Simulation summary

crystal	space group	system	functional	lowest plasmon energy (best-conducting or mean polarization) [eV]
Y4CoCu3	Pm, monoclinic	wavelength: 555, thickness: 200	r2SCAN, for the best-conducting or the mean polarisation	12.91